Calculated properties

| formula | case | functional | remark | initial-state O 1s core-level shift (CLS) from the mean O binding energy in the defect-free film [eV] | change in the atom's initial-state O 1s binding energy on introducing the defect [eV] |
|---|---|---|---|---|---|
| amorphous oxide of In and Zn in the atomic ratio 1:1 | O atom (bonded to 1 In and 2 Zn; 3.84 Å from the defect) at interstitial H (charge -1; as a hydroxyl; nearest metals Zn at 2.5 Å, Zn at 2.6 Å, Zn at 2.7 Å, In at 2.8 Å and Zn at 3.0 Å) | r2SCAN | not checked against measurements; a learned potential made the glass; it may ionize in a larger cell; metals trap two of the electrons, and in HSE06 such forms are almost never as stable as charge +1; includes a lasting rearrangement of the glass; without the cell's charged background, about 0.2 eV higher per unit of positive charge; with the core hole its sign may differ | -0.67 | -0.14 |
| amorphous InGaZnO4 | O atom (bonded to 1 In, 1 Ga and 2 Zn; to 1 In, 1 Ga and 1 Zn without the defect; 2.80 Å from the defect) at interstitial H (charge -1; as a hydroxyl; nearest metals Ga at 2.4 Å, Ga at 2.6 Å, Zn at 2.9 Å, In at 2.9 Å and Zn at 3.0 Å) | r2SCAN | not checked against measurements; a learned potential made the glass; it may ionize in a larger cell; metals trap two of the electrons, and in HSE06 such forms are almost never as stable as charge +1; includes a lasting rearrangement of the glass; without the cell's charged background, about 0.2 eV higher per unit of positive charge; with the core hole its sign may differ | -0.07 | 0.12 |
| amorphous oxide of In and Zn in the atomic ratio 1:3 | O atom (bonded to 2 In and 2 Zn; 3.37 Å from the defect) at an O vacancy (charge 0; the missing O was bonded to 4 Zn; nearest metals Zn at 1.5 Å, Zn at 1.9 Å, Zn at 2.2 Å, Zn at 2.3 Å and Zn at 3.3 Å) | r2SCAN | not checked against measurements; a learned potential made the glass; includes a lasting rearrangement of the glass; with the core hole its sign may differ | -0.02 | 0.00 |
| amorphous In-Ga-Zn oxide (In:Ga:Zn = 5:1:6) | O atom (bonded to 3 In and 1 Zn; 3.23 Å from the defect) at an O vacancy holding one H (charge -1; as H on metal; the missing O was bonded to 2 In and 2 Zn; nearest metals Zn at 1.9 Å, In at 2.1 Å, In at 2.1 Å, Zn at 2.5 Å and In at 3.2 Å) | r2SCAN | not checked against measurements; a learned potential made the glass; it may ionize in a larger cell; metals trap two of the electrons, and in HSE06 such forms are almost never as stable as charge +1; without the cell's charged background, about 0.2 eV higher per unit of positive charge; with the core hole its sign may differ | 0.42 | 0.05 |